Task: estimate the r2SCAN+rVV10 result for K4NaCe3S8 (R-3m).
Answer: 3p orbital population per K atom (occupied states) 6.0, band center ε_3p − EF of occupied K states -13.69 eV, 5d orbital population per Ce atom (occupied states) 2.0, 4f orbital population per Ce atom (occupied states) 1.0, band center ε_4f − EF of occupied Ce states -1.24 eV and 3p orbital population per S atom (occupied states) 4.8